Q: What does HSE06 give for NiPdB (#127) ((1,1) superlattice)?
A: The electronic density of states near the Fermi level (within about 0.4 eV) is 0.342 states/eV per atom.

Q: What does HSEsol give for PdCuTe4 (#10)?
A: The electronic density of states near the Fermi level (within about 0.4 eV) is 0.419 states/eV per atom.

Q: What does AM05 give for IrSn2 (#225)?
A: The electronic density of states near the Fermi level (within about 0.4 eV) is 0.442 states/eV per atom.

Q: What does HSE06 give for SrAlBi2 (P4/mmm)?
A: The electronic density of states near the Fermi level (within about 0.4 eV) is 0.354 states/eV per atom.

Task: estimate the LDA result for MoCr5AlGa (P-4m2) (2 + 2 superlattice).
Answer: electronic density of states near the Fermi level (within about 0.4 eV) 0.658 states/eV per atom

Q: What does r2SCAN give for B1 ZnSe?
A: The electronic density of states near the Fermi level (within about 0.4 eV) is 0.294 states/eV per atom.

Q: What does PBEsol give for NbAl (#141)?
A: The electronic density of states near the Fermi level (within about 0.4 eV) is 0.357 states/eV per atom.

Q: What does PBEsol give for Cs5KAs2 (#187)?
A: The electronic density of states near the Fermi level (within about 0.4 eV) is 0.436 states/eV per atom.